GeSi3O8 [No. 143], -0.5% equibiaxial strain in (0001) | r²SCAN | strain normal to the (0001) plane 0.126 %
Sc2CO [No. 166], +1.6% equibiaxial strain in (0001) | r²SCAN | strain normal to the (0001) plane -0.714 %
TaMoSe2Te2 [No. 187], +2.4% equibiaxial strain in (0001) | rev-vdW-DF2 | strain normal to the (0001) plane -1.446 %
Ge3Si [No. 156], -4.5% equibiaxial strain in (0001) | PBE | strain normal to the (0001) plane 1.524 %
MoRe3S4Te4 [R3m], +3% biaxial strain in the (0001) plane | PBE | strain normal to the (0001) plane -2.290 %
NbWCN [No. 156], +1.5% equibiaxial strain in (0001) | PBE | strain normal to the (0001) plane -0.523 %
hexagonal LuSi2, +1% equibiaxial strain in (0001) | PBE | strain normal to the (0001) plane -0.812 %
SiP2O7 [No. 176], -1.5% equibiaxial strain in (0001) | PBEsol | strain normal to the (0001) plane 0.434 %
Bi2RuFeO6 [No. 146], +0.8% equibiaxial strain in (0001) | PBE | strain normal to the (0001) plane -1.196 %
ScGe2SbTe5 [No. 156], -2% equibiaxial strain in (0001) | rev-vdW-DF2 | strain normal to the (0001) plane 1.585 %
alpha-NaS [No. 189], +1.6% equibiaxial strain in (0001) | PBE | strain normal to the (0001) plane -0.497 %
24R-SiC [No. 160], +0.75% equibiaxial strain in (0001) | PBEsol | strain normal to the (0001) plane -0.156 %